Computed values

crystal; space group; case; functional; remark; result
reaction Ni(CH2CHCH2)(Cp)* → Ni(Cp)* + CH2CHCH2* on Ni/Si-terminated NiSi(111) precovered with 2.6 N(CH3)2 per nm²; -; 1.16 nm² cell; optB88-vdW//rev-vdW-DF2; "the same calculation in rev-vdW-DF2 missed its lab check on clean surfaces' barriers; the barrier may be too high, as the path starts above the reactants' lowest state; the layer rearranges into a higher form than its reference, and a lower one may exist; any barrier to entering the layer is left out"; energy of the transition state relative to the gas-phase reactant -0.60 eV
α-Al2O3(0001), initially bare, with O replaced by 2 Cl at 2.9 per nm²; -; recoil ejection of AlCl from the surface, kick along the outward normal to the group fragment of 1 Al and 1 Cl as a whole with ligands that it shared with its neighbours, which has 3 Al-O and 1 Cl-Al bonds to the surface and whose Al lies 2.31 Å below the highest atom, 1.37 nm² cell at 0 K; r2SCAN meta-GGA; -; mean Bader charge of the O bonded to it (before the kick) -1.66 e
non-crystalline In-Zn oxide of metal composition In:Zn = 1:3; -; "Zn atom (bonded to 4 O; 3.03 Å from the defect) (the lower in coupling of 2 such) at an O vacancy (charge 0; the missing O was bonded to 4 Zn; nearest metals Zn at 1.2 Å, Zn at 1.5 Å, Zn at 2.6 Å, Zn at 3.0 Å and Zn at 3.0 Å)"; LAK on r²SCAN geometries; "such values missed their lab check; a learned potential made the glass; it may ionize in a larger cell; includes a lasting rearrangement of the glass"; quadrupole coupling C_Q of ⁶⁷Zn -18.9 MHz
pristine hexagonal La2O3(0001); -; "surface O atom (bonded to 3 La, and to Hf of the adsorbate; 0.4 Å above the adsorbate-free surface's top heavy atom) beside intact adsorbed HfCl4, coverage 0.83 per nm²"; HSE06 ΔSCF on r²SCAN+rVV10 geometries; "its lab check passed, but had no case like this; the substrate's O line converged slowly; a little less sure, as it converged slowly"; core-level O 1s binding-energy shift (relative to the substrate's own line) 2.06 eV
V_N–2H complex near the interface of SiO2 on the polar GaN faces; -; 1.3 Å into the GaN from interface 1, the Ga face, (0001), of GaN against SiO2; HSE06 hybrid DFT; "one site in one model; the defect moves or rebonds away from this site; includes a wider rearrangement of the stack; its depth differs with its charge; this method missed its lab check"; transition level above valence band of GaN (+1/-1) 3.21 eV
gallium mononitride; -; B–Mn complex (B_{Ga}–Mn_{Ga}), charge +1, spin 3/2, about C1 symmetry, nucleus: Ga with 4 N at 1.94 to 1.98 Å, 3.12 Å from the atom with the most spin; HSE06 hybrid DFT; -; "quadrupole coupling eQVzz/h of ⁶⁹Ga 12.2 MHz; field-gradient asymmetry η 0.37; net spin on the atom (in its Voronoi cell) 0.011 electrons; net s spin on the atom (in its PAW sphere) 0.004 electrons; net p spin on the atom (in its PAW sphere) 0.007 electrons"
titanium; P6_3/mmc; P in an interstitial position (P_{i}), most stable site, P next to 6 Ti, P taken from PH3 with release of H2; r²SCAN+rVV10 on rescaled r²SCAN geometries; not checked against measurements; "solution energy (without zero-point energy) -1.28 eV; solution energy (with zero-point energy from r2SCAN) -1.45 eV"
amorphous In-Ga-Zn oxide (In:Ga:Zn = 2:1:3); -; "O atom (bonded to 1 In and 2 Zn; to 1 In and 3 Zn without the defect; 3.05 Å from the defect) at an O vacancy holding one H (charge +1; as H on metal; the missing O was bonded to 2 In and 2 Zn; nearest metals Zn at 2.0 Å, In at 2.3 Å, In at 2.3 Å, Zn at 3.0 Å and Zn at 3.1 Å)"; HSE06 on r²SCAN geometries; "such values missed their lab check; a learned potential made the glass"; quadrupole coupling C_Q of ¹⁷O 5.24 MHz
RhCl(CO)2/RhSi(011) (MnP-type, b < a < c setting, Si-terminated) with 7.6 Cl/nm² preadsorbed; -; 1.58 nm² cell; optB88-vdW//rev-vdW-DF2; "the same calculation in rev-vdW-DF2 missed its lab check on clean surfaces; the layer rearranges into a higher form than its reference, and a lower one may exist; an adsorbed state may be short-lived"; adsorption energy (negative if bound) -1.94 eV
gallium monophosphide; F-43m; substitutional As on the Ga site at a perfect screw dislocation, Burgers vector 1/2⟨110⟩, line along ⟨110⟩, core structure: glide set, reconstructed with a double period, one defect per 15.4 Å of line; r2SCAN meta-GGA; -; "distance from As to its nearest atom (at the core, charge 0) 2.34 Å; Löwdin charge of As (at the core, charge 0) 0.19 e; distance of its best site from the core's centre (charge 0) 1.2 Å; excess Voronoi volume of its best site in the clean core (charge 0) 8.1 %"
H_i near the SiO2/Si(001) interface in model 2; -; 0.1 Å into the Si from interface 1, bonded to 2 Si at charge +1, bonded to 1 Si at charge -1; HISS; "one site in one model; a metastable level in HSE06; includes a wider rearrangement of the stack; its rebonding leaves an atom further out short of a bond; its depth differs with its charge; the same calculation in HSE06 missed its lab check"; transition level above valence band of Si (+1/0) 1.03 eV
niobium trialuminide; I4/mmm; Os diffusion by exchange with a vacancy, on Al's site, paired with a vacancy of Al, rich limits set by the pure elements or spontaneous vacancies, ignoring other compounds; optB86b-vdW on r²SCAN geometries; "the same calculation in r2SCAN missed its lab check; diffusion in real samples may be far faster"; "activation energy of diffusion with equilibrium vacancies (Nb-rich) 2.71 eV; activation energy of diffusion with equilibrium vacancies (Al-rich) 3.27 eV"
SiH2CH3 on Si-terminated Mo3Si(110) with 11.1 C atoms per nm² preadsorbed; -; 1.35 nm² cell; optB88-vdW//rev-vdW-DF2; "the same calculation in rev-vdW-DF2 missed its lab check on clean surfaces; the surface itself rearranges; the layer rearranges into a lower form than its reference; may include a further rebuilding of the surface"; "formation energy (against CH4(g), SiH4(g) and H2(g)) -0.54 eV; change in adsorption energy from the clean surface (positive if weaker) 0.35 eV"
non-crystalline Ga-Zn oxide of metal composition Ga:Zn = 1:5; -; O atom (neighbours Ga at 1.89 Å (which has 4 O), Zn at 1.91 Å (4 O), Zn at 1.98 Å (4 O), Zn at 2.08 Å (4 O)), defect-free, quenched sample 2, 1 eV broadening, energy scale calibrated to ZnO's measured peak; r²SCAN with half a core hole; "not checked against measurements; a learned potential made the glass"; "peak cross-section of the O K-edge absorption (1st of 2 peaks) 1.45 Mb; peak cross-section of the O K-edge absorption (2nd of 2 peaks) 0.60 Mb"
monoclinic HfO2; P21/c; Ba on Hf's site next to C on O's site, charge +1, spin 1/2, on the O site with 3 Hf at a mean 2.08 Å, about C1 symmetry, nucleus: Hf with 7 O at 2.03 to 2.24 Å and 1 C at 2.46 Å, 2.46 Å from the atom with the most spin; HSE06 hybrid DFT; "this charge is never the stable one; the isotropic part lacks core polarization"; "principal ¹⁷⁷Hf hyperfine value (smallest in size) -9.92 MHz; principal ¹⁷⁷Hf hyperfine value (middle in size) -15.8 MHz; principal ¹⁷⁷Hf hyperfine value (largest in size) -17.1 MHz"
Si-N bond-breaking reaction in wet etching of silicon nitride by aqueous F⁻ (cluster model Si(OH)3-NHSiH3); -; 2 further explicit waters, etchant at 1 mol/L, associative path; ωB97M-V/SMD//B3LYP-D4; "this method missed its lab check; in ωB97M-V/SMD it lies below a neighboring minimum, so is no barrier from that side"; "Gibbs energy of the third transition state relative to the separated reactants (H transfer, 25 °C) 47.1 kJ/mol; Gibbs energy of the fourth transition state relative to the separated reactants (Si-N breaks, 25 °C) 33.1 kJ/mol"
aqueous conversion of [Au(C2H4NO2)2]⁺ (square planar, singlet, ligand bound by 2 amine N and 2 carboxyl O) to [Au(C2H4NO2)(C2H5NO2)(OH)]⁺ (square planar, singlet, ligand bound by 2 amine N and 1 carboxyl O, protonated at carboxyl O); -; "balanced by liquid water; ligand, in any protonation state: glycinate"; ωB97M-V/SMD//B3LYP-D4 with no outer waters; not checked against measurements; standard Gibbs energy change at 25 °C 23.4 kJ/mol
zero-bias MIM junction of FE ZrO2(111) (Pca2_1) with Ru(0001) on both sides; -; 6 cation planes thick, hcp Ru strained to fit the film, abrupt single-domain model, polarization counted from cubic fluorite, polarized from bottom to top, with one O vacancy just under cation plane 2 from the bottom (by its place in the cubic fluorite), on a site that is fourfold in the bulk, one per 46 Å², neutral cell; PBEsol on r²SCAN+rVV10 geometries; "not checked against measurements; includes a local reversal of the film's polarization; the defect may be spread over several sites"; vacancy formation energy (relative to O2 at 0 K, uncorrected) 5.03 eV
lithium fluoride; Fm-3m; in tension along [111], other stresses relaxed; RPBE; -; "true tensile stress (at 1% tensile strain) 1.28 GPa; true tensile stress (at 2.5% tensile strain) 3.18 GPa; true tensile stress (at 5% tensile strain) 6.26 GPa; true tensile stress (at 7.5% tensile strain) 9.21 GPa; true tensile stress (at 10% tensile strain) 12.0 GPa; true tensile stress (at 12.5% tensile strain) 14.6 GPa"
the reaction Al(N(CH3)2)2(iPr-amd)* → Al(N(CH3)2)2* + iPr-amd* on Al-terminated Ni2Al3(10-11); -; iPr-amd: N,N'-diisopropylacetamidinate; r²SCAN+rVV10//rev-vdW-DF2; this method puts whole depositions too far uphill; reaction energy (each species adsorbed separately) -0.81 eV
molybdenum; Im-3m; periodically ordered alloy containing 1 P_Mo per 16 Mo lattice sites, neutral Mo15P cell of symmetry Pm-3m, in tension along [100], other stresses relaxed; r2SCAN meta-GGA; -; strain energy (at 15% tensile strain) 230.3 meV/atom
non-crystalline Ga-Zn oxide of metal composition Ga:Zn = 1:1; -; O atom (bonded to 1 Ga and 3 Zn at 1.93 to 2.16 Å), defect-free, quenched sample 8; r2SCAN meta-GGA; "such values missed their lab check; a learned potential made the glass"; "quadrupole coupling C_Q of ¹⁷O 4.40 MHz; field-gradient asymmetry η 0.51"
N monomer on Rh(110); -; -; DFT (PBEsol); -; "distance to the nearest Rh atom (at its lowest site) 1.94 Å; height above the clean surface's outermost atom (at its lowest site) 0.20 Å; Bader charge (at its lowest site) -0.75 e; magnitude of its Hirshfeld spin moment (at its lowest site) 0.00 μB"
gaseous Sc(NH2)(OiPr)2; -; name: amidodiisopropoxoscandium; binary-encounter-Bethe (BEB) theory on Hartree-Fock orbitals with an ωB97M-V threshold; not checked against measurements; "peak total electron-impact ionization cross section 24.6 Å²; electron energy at the peak of the ionization cross section 80 eV"